{"compound": "Si4CGe3", "space_group": "P-4m2, No. 115", "method": "DFT-HSE06", "mean density of states in a window of roughly ±0.4 eV centred on E_F [states/eV per atom]": 0.030}
{"compound": "Cd2SnBr6 (cadmium tin bromide)", "space_group": "C2/m, No. 12", "system": "neutral point defect Sn_Cd, 36-atom supercell", "method": "r²SCAN+D3(BJ)", "computed max. energy gap near E_F [eV]": 2.661, "computed energy gap between occupied and unoccupied states [eV]": 2.661}
{"compound": "Mg6Pd5Sn intermetallic", "space_group": "C2/m, No. 12", "method": "DFT-r2SCAN", "mean density of states in a window of roughly ±0.4 eV centred on E_F [states/eV per atom]": 0.335}
{"compound": "CuSbSnS4", "space_group": "Imma, No. 74", "system": "point defect Pb_Sb, 1-in-4 replacement", "method": "DFT (LDA)", "mean density of states in a window of roughly ±0.4 eV centred on E_F [states/eV per atom]": 0.286}
{"compound": "ScHf2Fe9 intermetallic", "space_group": "R-3m, No. 166", "system": "neutral point defect Va_Hf, 36-atom simulation cell, with respect to the elemental phases", "method": "PET-OMat-S (machine-learned potential)", "defect formation enthalpy ΔH_f [eV]": 3.70}
{"compound": "ZrTi3Se8", "system": "neutral Ti vacancy in a sheet, 36-atom cell, from the pure elements", "method": "DFT-r2SCAN", "remark": "doubtful", "defect formation enthalpy ΔH_f [eV]": 6.45}
{"compound": "TiAl7 intermetallic", "space_group": "P2/m, No. 10", "system": "point defect Zr_Ti, 1-in-4 replacement", "method": "r²SCAN+SOC", "mean density of states in a window of roughly ±0.4 eV centred on E_F [states/eV per atom]": 0.430}
{"compound": "ferroelectric LiTaO3", "space_group": "R3c, No. 161", "system": "point defect As_Ta, 1-in-8 replacement", "method": "DFT-r2SCAN", "remark": "doubtful: two programs disagree under PBEsol", "substitution energy E_sub [eV]": 6.97}
{"compound": "HfSn2S3Se3", "system": "neutral point defect Sn_Se (next to 2 Hf and 1 Sn) in a sheet, 27-atom supercell", "method": "DFT-HSE06", "remark": "doubtful", "electron affinity χ [eV]": 5.24}
{"compound": "IrPTe", "space_group": "P213, No. 198", "system": "(001) face, slab thickness = 15.1 Å", "method": "DFT-PBEsol", "electron affinity χ [eV]": 4.67}
{"compound": "ScWCr4 intermetallic", "space_group": "F-43m, No. 216", "method": "DFT-r2SCAN", "mean density of states in a window of roughly ±0.4 eV centred on E_F [states/eV per atom]": 0.638}
{"compound": "SnSi10C", "space_group": "Pm, No. 6", "system": "neutral point defect Va_C, 48-atom supercell", "method": "DFT-HSE06", "computed energy gap between occupied and unoccupied states [eV]": 0.091, "largest atomic spin magnetic moment [μB]": 0.001}
{"compound": "NbPdSi (niobium palladium silicide)", "space_group": "Pnma, No. 62", "system": "vanadium atom occupying a Nb lattice site, with 25% vanadium", "method": "TM", "mean density of states in a window of roughly ±0.4 eV centred on E_F [states/eV per atom]": 0.616}
{"compound": "BiAsSe3", "space_group": "R3m, No. 160", "system": "freestanding sheet, thickness of 2 layers", "method": "optB88-vdW", "cleavage energy E_cl [J/m²]": 0.39}
{"compound": "TiWCr2N2 (titanium tungsten chromium nitride)", "space_group": "P4mm, No. 99", "system": "(110) face, slab thickness = 6.2 Å", "method": "DFT-HSE06", "workfunction [eV]": 3.96}
{"compound": "Co5Ga4Al intermetallic", "space_group": "P4/mmm, No. 123", "method": "PET-OMat-S (machine-learned potential)", "atomic volume [Å³ per atom]": 11.9}